{"formula": "intermetallic Na2Rh", "sg": "Fm-3m, No. 225", "xc": "TASK", "density of states N(E) averaged over approximately EF ± 0.2 eV [states/eV per atom]": 2.050, "mean Fermi velocity ⟨vF⟩ [10⁵ m/s]": 0.866, "spin polarisation of the electronic states near the Fermi level [%]": -99.99, "highest spin magnetic moment among all atomic sites [μB]": 0.957}
{"formula": "Ag2CuSbTe4", "sg": "I-42m", "case": "-1% uniaxial strain along [100]", "xc": "r²SCAN", "density of states N(E) averaged over approximately EF ± 0.2 eV [states/eV per atom]": 0.355, "total energy per atom referenced to zero strain [meV per atom]": 0.231, "σ (uniaxial, tension positive) [GPa]": -0.231}
{"formula": "intermetallic CaZr2Ir2", "sg": "I4/mmm, No. 139", "case": "+3% biaxial strain in the (001) plane, other dimensions held", "xc": "LAK", "density of states N(E) averaged over approximately EF ± 0.2 eV [states/eV per atom]": 0.761, "total energy per atom referenced to zero strain [meV per atom]": 30.17, "average in-plane normal stress (+ tensile, − compressive) [GPa]": 6.522}
{"formula": "TiO (titanium oxide)", "sg": "P-62m, No. 189", "case": "-2.4% biaxial strain in the (10-10) plane", "xc": "HSE06", "density of states N(E) averaged over approximately EF ± 0.2 eV [states/eV per atom]": 0.062, "total energy per atom referenced to zero strain [meV per atom]": 18.93, "average in-plane normal stress (+ tensile, − compressive) [GPa]": -12.83}
{"formula": "In4LaY", "sg": "F-43m", "xc": "PBEsol", "density of states N(E) averaged over approximately EF ± 0.2 eV [states/eV per atom]": 0.575, "shear modulus (VRH average) [GPa]": 33.44, "modulus of elasticity (Hill average) [GPa]": 85.67, "C11 [GPa]": 115.0, "C12 [GPa]": 40.21, "C44 [GPa]": 31.03}
{"formula": "laitakarite (Bi4Se2S)", "case": "at 4.5 GPa", "xc": "BEEF-vdW", "density of states N(E) averaged over approximately EF ± 0.2 eV [states/eV per atom]": 0.116}
{"formula": "intermetallic PdAuNiSn2", "sg": "P3m1, No. 156", "case": "+1% biaxial strain in the (10-10) plane", "xc": "SCAN", "density of states N(E) averaged over approximately EF ± 0.2 eV [states/eV per atom]": 0.373}
{"formula": "intermetallic MgMoRu2", "sg": "P4/mmm, No. 123", "xc": "PBEsol", "density of states N(E) averaged over approximately EF ± 0.2 eV [states/eV per atom]": 0.515, "mean Fermi velocity ⟨vF⟩ [10⁵ m/s]": 3.876, "shear modulus (VRH average) [GPa]": 92.32, "modulus of elasticity (Hill average) [GPa]": 237.3, "C11 [GPa]": 303.0, "C12 [GPa]": 169.0}
{"formula": "intermetallic ZrHfZn", "sg": "I4mm, No. 107", "case": "on the lattice of ZrTiZn", "xc": "r2SCAN+SOC", "density of states N(E) averaged over approximately EF ± 0.2 eV [states/eV per atom]": 0.778, "mean Fermi velocity ⟨vF⟩ [10⁵ m/s]": 3.799}
{"formula": "Mo2P3 (molybdenum phosphide)", "sg": "P-6m2, No. 187", "xc": "revTPSS", "density of states N(E) averaged over approximately EF ± 0.2 eV [states/eV per atom]": 0.244}
{"formula": "Co3Ge (cobalt germanide)", "sg": "Pm-3m, No. 221", "xc": "HSE06", "density of states N(E) averaged over approximately EF ± 0.2 eV [states/eV per atom]": 0.269, "spin polarisation of the electronic states near the Fermi level [%]": 4.49, "highest spin magnetic moment among all atomic sites [μB]": 1.744}
{"formula": "intermetallic Mg3RuNi2In3", "sg": "P-62m, No. 189", "xc": "optPBE-vdW", "density of states N(E) averaged over approximately EF ± 0.2 eV [states/eV per atom]": 0.554}
{"formula": "LaTi2AlC", "sg": "P4/mmm", "xc": "PBEsol", "density of states N(E) averaged over approximately EF ± 0.2 eV [states/eV per atom]": 0.942, "shear modulus (VRH average) [GPa]": 51.74, "modulus of elasticity (Hill average) [GPa]": 133.2, "C11 [GPa]": 206.2, "C12 [GPa]": 90.32, "C13 [GPa]": 32.90}
{"formula": "intermetallic MgCdPt2In2", "sg": "P-4m2, No. 115", "case": "-1% biaxial strain in the (001) plane", "xc": "r2SCAN+SOC", "density of states N(E) averaged over approximately EF ± 0.2 eV [states/eV per atom]": 0.403}
{"formula": "intermetallic BaHfBi2", "sg": "R-3m, No. 166", "case": "+2% biaxial strain in the (0001) plane, other dimensions held", "xc": "PBEsol", "density of states N(E) averaged over approximately EF ± 0.2 eV [states/eV per atom]": 0.253, "mean Fermi velocity ⟨vF⟩ [10⁵ m/s]": 5.509, "total energy per atom referenced to zero strain [meV per atom]": 8.117, "average in-plane normal stress (+ tensile, − compressive) [GPa]": 1.892}
{"formula": "HfV3P2 (hafnium vanadium phosphide)", "sg": "I4mm, No. 107", "case": "+0.75% biaxial strain in the (110) plane", "xc": "PBEsol", "density of states N(E) averaged over approximately EF ± 0.2 eV [states/eV per atom]": 0.816, "total energy per atom referenced to zero strain [meV per atom]": 2.278, "average in-plane normal stress (+ tensile, − compressive) [GPa]": 3.451}